First-principles data

At the ωB97X-D3(BJ) level, the product complex of the gas-phase protolysis Zr(N(CH3)2)4 + N2H4 → Zr(N(CH3)2)3(NH2NH) + HN(CH3)2 (singlet) shows an entropy at 298 K and 1 bar relative to the separated reactants of -189.1 J/(mol K) and a total Hirshfeld charge on the first reactant's atoms of 0.00 e.
According to ωB97X-D3(BJ), the product complex of the gas-phase protolysis WH3(O)Cl + H2 → WH4(O) + HCl (singlet) has an entropy at 298 K and 1 bar relative to the separated reactants of -108.7 J/(mol K) and a total Hirshfeld charge on the first reactant's atoms of -0.04 e.
At the ωB97X-D3(BJ) level, the product complex of the gas-phase protolysis Co(Me-amd)2 + HCOOH → Co(Me-amd)(HCOO) + HMe-amd (quartet; HMe-amd: N,N'-dimethylacetamidine, Me-amd: N,N'-dimethylacetamidinate) shows an entropy at 298 K and 1 bar relative to the separated reactants of -157.5 J/(mol K), a total Hirshfeld charge on the first reactant's atoms of 0.27 e and a net spin population on the first reactant's atoms of 2.91.
According to ωB97X-D3(BJ), the precursor complex in the gas-phase ligand metathesis of MoH₂Cl₂ with AlH₃ giving MoH₃Cl and AlH₂Cl (triplet) has an entropy at 298 K and 1 bar relative to the separated reactants of -138.5 J/(mol K), a Mo-Al distance (additional bond between the two reactants) of 2.69 Å, a Mo-Al Mayer bond order (additional bond between the two reactants) of 0.53, a H-Al distance (additional bond between the two reactants) of 1.77 Å, a H-Al Mayer bond order (additional bond between the two reactants) of 0.38 and a total Hirshfeld charge on the first reactant's atoms of -0.01 e.
According to ωB97X-D3(BJ), the pre-reaction complex of the gas-phase protonolysis Hf(N(CH₃)₂)4 + CH₃OH → Hf(N(CH₃)₂)3(CH₃O) + HN(CH₃)₂ (singlet) has an entropy at 298 K and 1 bar relative to the separated reactants of -164.3 J/(mol K) and a total Hirshfeld charge on the first reactant's atoms of -0.20 e.
According to ωB97X-D3(BJ), the reactant complex of the gas-phase ligand exchange Cu(acac)2 + SiH(CH3)3 → CuH(acac) + Si(CH3)3(OC(CH3)(CHC(CH3)(O))) (doublet; acac: acetylacetonate) has an entropy at 298 K and 1 bar relative to the separated reactants of -150.1 J/(mol K), a total Hirshfeld charge on the first reactant's atoms of 0.03 e and a net spin population on the first reactant's atoms of 1.01.
According to ωB97X-D3(BJ), the reactant complex of the gas-phase abstraction Ga(C2H5)3 + CH3 → Ga(CH3CH)(C2H5)2 + CH4 (doublet) has an entropy at 298 K and 1 bar relative to the separated reactants of -126.7 J/(mol K), a Ga-C distance (additional bond between the two reactants) of 2.56 Å, a Ga-C Mayer bond order (additional bond between the two reactants) of 0.29, a total Hirshfeld charge on the first reactant's atoms of -0.13 e and a net spin population on the first reactant's atoms of 0.17.
According to ωB97X-D3(BJ), the product-side complex on the gas-phase ligand-exchange pathway from RuHCl₃ + AlH₃ to RuH₂Cl₂ + AlH₂Cl (singlet) (remark: a ground state's spin is unsure) has an entropy at 298 K and 1 bar relative to the separated reactants of -142.2 J/(mol K).
At the ωB97X-D3(BJ) level, the product complex of the gas-phase protolysis Ta((CH3)3CN)(N(CH3)2)3 + HI → Ta((CH3)3CN)(N(CH3)2)2I + HN(CH3)2 (singlet) shows an entropy at 298 K and 1 bar relative to the separated reactants of -155.8 J/(mol K) and a total Hirshfeld charge on the first reactant's atoms of 0.15 e.
At the ωB97X-D3(BJ) level, the product complex of the gas-phase protolysis Rh(C2H4)2(acac) + HBr → Rh(C2H4)2Br + Hacac (singlet; Hacac: acetylacetone (enol), acac: acetylacetonate) shows an entropy at 298 K and 1 bar relative to the separated reactants of -129.5 J/(mol K) and a total Hirshfeld charge on the first reactant's atoms of 0.22 e.
According to ωB97X-D3(BJ), the post-reactive complex in the gas-phase reaction of InCl₂I with HI to give InClI₂ and HCl (singlet) has an entropy at 298 K and 1 bar relative to the separated reactants of -127.0 J/(mol K) and a total Hirshfeld charge on the first reactant's atoms of 0.00 e.
According to ωB97X-D3(BJ), the reactant complex of the gas-phase ligand exchange Rh(MeCp)(chd) + AlCl3 → Rh(chd)Cl + Al(MeCp)Cl2 (singlet; chd: 1,3-cyclohexadiene) has an entropy at 298 K and 1 bar relative to the separated reactants of -170.4 J/(mol K) and a total Hirshfeld charge on the first reactant's atoms of 0.36 e.
At the ωB97X-D3(BJ) level, the initial complex formed by NiCl₂ and SiH₂Cl₂ en route to Ni(SiHCl₂)Cl and HCl via gas-phase silylation (triplet) shows an entropy at 298 K and 1 bar relative to the separated reactants of -133.9 J/(mol K), a Ni-Cl distance (additional bond between the two reactants) of 2.39 Å, a Ni-Cl Mayer bond order (additional bond between the two reactants) of 0.41, a total Hirshfeld charge on the first reactant's atoms of -0.16 e and a net spin population on the first reactant's atoms of 1.94.
At the ωB97X-D3(BJ) level, the reactant complex of the gas-phase protolysis WBr5 + N2H4 → W(NH2NH)Br4 + HBr (doublet) shows an entropy at 298 K and 1 bar relative to the separated reactants of -169.7 J/(mol K), a total Hirshfeld charge on the first reactant's atoms of -0.22 e and a net spin population on the first reactant's atoms of 1.00.
At the ωB97X-D3(BJ) level, the reactant complex of the gas-phase protolysis Ti(N(CH3)2)2Cl2 + N2H4 → Ti(N(CH3)2)2(NH2NH)Cl + HCl (singlet) shows an entropy at 298 K and 1 bar relative to the separated reactants of -174.1 J/(mol K) and a total Hirshfeld charge on the first reactant's atoms of -0.17 e.
At the ωB97X-D3(BJ) level, the reactant complex of the gas-phase ligand exchange Ti(CH3CH(CH3)O)4 + SiH2Cl2 → Ti(CH3CH(CH3)O)3Cl + SiH2ClOCH(CH3)2 (singlet) shows an entropy at 298 K and 1 bar relative to the separated reactants of -175.0 J/(mol K) and a total Hirshfeld charge on the first reactant's atoms of 0.07 e.
According to ωB97X-D3(BJ), the product-side complex on the gas-phase ligand-exchange pathway from Ir(CH₃)₃F₃ + Al(CH₃)₃ to Ir(CH₃)₄F₂ + Al(CH₃)₂F (doublet) has an entropy at 298 K and 1 bar relative to the separated reactants of -204.7 J/(mol K), a F-Al distance (additional bond between the two reactants) of 1.81 Å, a F-Al Mayer bond order (additional bond between the two reactants) of 0.61, a total Hirshfeld charge on the first reactant's atoms of -0.03 e and a net spin population on the first reactant's atoms of 0.96.
According to ωB97X-D3(BJ), the reactant complex of the gas-phase ligand exchange Ti(CH3)CpCl2 + Al(CH3)3 → Ti(CH3)2CpCl + Al(CH3)2Cl (singlet) has an entropy at 298 K and 1 bar relative to the separated reactants of -174.2 J/(mol K) and a total Hirshfeld charge on the first reactant's atoms of 0.25 e.
At the ωB97X-D3(BJ) level, the product complex of the gas-phase ligand exchange Co(Me-amd)2 + Al(CH3)3 → Co(Me-amd)(CH3) + Al(Me-amd)(CH3)2 (quartet; Me-amd: N,N'-dimethylacetamidinate) shows an entropy at 298 K and 1 bar relative to the separated reactants of -209.8 J/(mol K), a N-Al distance (additional bond between the two reactants) of 1.91 Å, a N-Al Mayer bond order (additional bond between the two reactants) of 0.75, a total Hirshfeld charge on the first reactant's atoms of 0.33 e and a net spin population on the first reactant's atoms of 2.87.
According to ωB97X-D3(BJ), the {Rh(acac)(CO), PH₃} reactant complex of the gas-phase oxidative addition giving RhH(acac)(PH₂)(CO) (singlet; acac: acetylacetonate) has an entropy at 298 K and 1 bar relative to the separated reactants of -154.2 J/(mol K) and a total Hirshfeld charge on the first reactant's atoms of -0.17 e.
At the ωB97X-D3(BJ) level, the entrance-channel complex of the gas-phase Al(NH₂)Cl₂ + NH₃ → Al(NH₂)₂Cl + HCl protolysis (singlet) shows an entropy at 298 K and 1 bar relative to the separated reactants of -133.7 J/(mol K) and a total Hirshfeld charge on the first reactant's atoms of -0.33 e.
At the ωB97X-D3(BJ) level, the gas-phase product complex Ta(N(CH₃)₂)4(NH₂NH)·HN(CH₃)₂ from the protonolysis Ta(N(CH₃)₂)5 + N₂H₄ (singlet) shows an entropy at 298 K and 1 bar relative to the separated reactants of -187.5 J/(mol K) and a total Hirshfeld charge on the first reactant's atoms of 0.01 e.
According to ωB97X-D3(BJ), the product complex of the gas-phase ligand exchange Cu(P(CH3)3)(acac) + SiH2Cl2 → Cu(P(CH3)3)Cl + SiH2ClOC(CH3)(CHC(CH3)(O)) (singlet; acac: acetylacetonate) has an entropy at 298 K and 1 bar relative to the separated reactants of -186.9 J/(mol K) and a total Hirshfeld charge on the first reactant's atoms of 0.53 e.
According to ωB97X-D3(BJ), the reactant complex of the gas-phase protolysis WBr5 + CH3SH → W(CH3S)Br4 + HBr (doublet) has an entropy at 298 K and 1 bar relative to the separated reactants of -171.0 J/(mol K), a total Hirshfeld charge on the first reactant's atoms of -0.26 e and a net spin population on the first reactant's atoms of 1.00.
According to ωB97X-D3(BJ), the product complex of the gas-phase abstraction Ir(acac)(CO)2 + O → Ir(CH3C(O)CHC(CH2)O)(CO)2 + OH (triplet; acac: acetylacetonate) has an entropy at 298 K and 1 bar relative to the separated reactants of -108.7 J/(mol K), a Ir-O distance (additional bond between the two reactants) of 2.10 Å, a Ir-O Mayer bond order (additional bond between the two reactants) of 0.71, a total Hirshfeld charge on the first reactant's atoms of 0.40 e and a net spin population on the first reactant's atoms of 1.74.
At the ωB97X-D3(BJ) level, the product complex of the gas-phase abstraction Cu(Me-amd) + O → Cu(CH3NC(CH2)NCH3) + OH (triplet; Me-amd: N,N'-dimethylacetamidinate) shows an entropy at 298 K and 1 bar relative to the separated reactants of -118.2 J/(mol K), a Cu-O distance (additional bond between the two reactants) of 1.78 Å, a Cu-O Mayer bond order (additional bond between the two reactants) of 1.06, a total Hirshfeld charge on the first reactant's atoms of 0.50 e and a net spin population on the first reactant's atoms of 1.85.
At the ωB97X-D3(BJ) level, the reactant complex of the gas-phase reaction Mo(MeCp)(CO)(NO) + Si(OH)3(Si(OH)3) → Mo(Si(OH)3)2(MeCp)(CO)(NO) (singlet; second reactant: a molecular model of an oxygen vacancy, which is an Si-Si bond; surface modeled: silica) shows an entropy at 298 K and 1 bar relative to the separated reactants of -214.2 J/(mol K), a Mo-O distance (additional bond between the two reactants) of 2.22 Å, a Mo-O Mayer bond order (additional bond between the two reactants) of 0.29 and a total Hirshfeld charge on the first reactant's atoms of -0.08 e.
At the ωB97X-D3(BJ) level, the entrance-channel complex of the gas-phase WOF₄ + CH₃CH₂OH → WO(CH₃CH₂O)F₃ + HF protolysis (singlet) shows an entropy at 298 K and 1 bar relative to the separated reactants of -155.3 J/(mol K) and a total Hirshfeld charge on the first reactant's atoms of -0.22 e.
At the ωB97X-D3(BJ) level, the product-side complex on the gas-phase ligand-exchange pathway from ZrF₄ + SiH₂I₂ to ZrF₃I + SiH₂FI (singlet) shows an entropy at 298 K and 1 bar relative to the separated reactants of -142.8 J/(mol K) and a total Hirshfeld charge on the first reactant's atoms of -0.11 e.
At the ωB97X-D3(BJ) level, the product complex of the gas-phase ligand exchange WOF4 + Al(N(CH3)2)3 → WO(N(CH3)2)F3 + Al(N(CH3)2)2F (singlet) shows an entropy at 298 K and 1 bar relative to the separated reactants of -204.7 J/(mol K), a W-N distance (additional bond between the two reactants) of 2.14 Å, a W-N Mayer bond order (additional bond between the two reactants) of 0.70 and a total Hirshfeld charge on the first reactant's atoms of -0.34 e.
According to ωB97X-D3(BJ), the reactant complex of the gas-phase ligand exchange MoCp2Cl2 + Al(CH3)3 → Mo(CH3)Cp2Cl + Al(CH3)2Cl (singlet) (remark: spin-contaminated) has an entropy at 298 K and 1 bar relative to the separated reactants of -195.5 J/(mol K) and a total Hirshfeld charge on the first reactant's atoms of 0.35 e.
At the ωB97X-D3(BJ) level, the precursor complex in the gas-phase ligand metathesis of ScBr₃ with BCl₃ giving ScBr₂Cl and BBrCl₂ (singlet) shows an entropy at 298 K and 1 bar relative to the separated reactants of -147.2 J/(mol K) and a total Hirshfeld charge on the first reactant's atoms of -0.26 e.